DFT results

An O atom (bonded to 3 In and 1 Zn; 3.78 Å from the defect) at an O vacancy (charge +2; the missing O was bonded to 3 In and 1 Zn; nearest metals In at 2.2 Å, In at 2.4 Å, In at 2.8 Å, In at 3.3 Å and Zn at 3.5 Å) in amorphous InGaZnO4 of low density (5.53 g/cm³) was studied in DFT (r2SCAN) (remark: such values missed their lab check; a learned potential made the glass; includes a lasting rearrangement of the glass), where its oxygen-17 quadrupolar coupling C_Q equals 2.55 MHz and its asymmetry parameter of the nuclear quadrupole interaction equals 0.53.
OSiO adsorbed on Si-terminated C54-TiSi2(111) was studied in r2SCAN+rVV10//rev-vdW-DF2 (remark: the same calculation in rev-vdW-DF2 missed its lab check), where its formation energy relative to H$_2$O(g), SiH$_4$(g) and H$_2$(g) equals -2.05 eV.